DFT results

PBEsol (partly with r2SCAN force constants) + Boltzmann transport (3- and 4-phonon and isotope scattering) run on w-indium nitride, 300 K, relaxation-time approximation (remark: the host's gap nearly or wholly closes in this functional) finished: phonon mean free path Λ corresponding to a normalized cumulative thermal conductivity of 10% = 52 nm, phonon mean free path Λ corresponding to a normalized cumulative thermal conductivity of 50% = 300 nm, phonon mean free path Λ corresponding to a normalized cumulative thermal conductivity of 90% = 3400 nm
HSE06 (partly with r2SCAN force constants) + Boltzmann transport (3- and 4-phonon and isotope scattering) run on zinc-blende indium arsenide (F-43m), 300 K, relaxation-time approximation finished: phonon mean free path Λ corresponding to a normalized cumulative thermal conductivity of 10% = 33 nm, phonon mean free path Λ corresponding to a normalized cumulative thermal conductivity of 50% = 420 nm, phonon mean free path Λ corresponding to a normalized cumulative thermal conductivity of 90% = 2400 nm
r2SCAN + Boltzmann transport (3- and 4-phonon and isotope scattering) run on zinc-blende AlP (F-43m), 300 K, relaxation-time approximation finished: phonon mean free path Λ corresponding to a normalized cumulative thermal conductivity of 10% = 47 nm, phonon mean free path Λ corresponding to a normalized cumulative thermal conductivity of 50% = 190 nm, phonon mean free path Λ corresponding to a normalized cumulative thermal conductivity of 90% = 2000 nm
HSE06 (partly with r2SCAN force constants) + Boltzmann transport (3- and 4-phonon and isotope scattering) run on zinc-blende GaAs (F-43m), 300 K, relaxation-time approximation finished: phonon mean free path Λ corresponding to a normalized cumulative thermal conductivity of 10% = 26 nm, phonon mean free path Λ corresponding to a normalized cumulative thermal conductivity of 50% = 210 nm, phonon mean free path Λ corresponding to a normalized cumulative thermal conductivity of 90% = 2000 nm
r2SCAN + Boltzmann transport (3- and 4-phonon and isotope scattering) run on zinc-blende ZnSe, 300 K, relaxation-time approximation finished: phonon mean free path Λ corresponding to a normalized cumulative thermal conductivity of 10% = 14 nm, phonon mean free path Λ corresponding to a normalized cumulative thermal conductivity of 50% = 110 nm, phonon mean free path Λ corresponding to a normalized cumulative thermal conductivity of 90% = 1400 nm
PBEsol (partly with r2SCAN force constants) + Boltzmann transport (3- and 4-phonon and isotope scattering) run on diamond (carbon), 300 K, relaxation-time approximation finished: phonon mean free path Λ corresponding to a normalized cumulative thermal conductivity of 10% = 240 nm, phonon mean free path Λ corresponding to a normalized cumulative thermal conductivity of 50% = 530 nm, phonon mean free path Λ corresponding to a normalized cumulative thermal conductivity of 90% = 14000 nm
PBEsol (partly with r2SCAN force constants) + Boltzmann transport (3- and 4-phonon and isotope scattering) run on alpha-alumina (R-3c), 300 K, relaxation-time approximation finished: phonon mean free path Λ corresponding to a normalized cumulative thermal conductivity of 10% = 6.1 nm, phonon mean free path Λ corresponding to a normalized cumulative thermal conductivity of 50% = 51 nm, phonon mean free path Λ corresponding to a normalized cumulative thermal conductivity of 90% = 640 nm
r2SCAN + Boltzmann transport (3- and 4-phonon and isotope scattering) run on rutile germanium dioxide, 300 K, relaxation-time approximation finished: phonon mean free path Λ corresponding to a normalized cumulative thermal conductivity of 10% = 10 nm, phonon mean free path Λ corresponding to a normalized cumulative thermal conductivity of 50% = 70 nm, phonon mean free path Λ corresponding to a normalized cumulative thermal conductivity of 90% = 1000 nm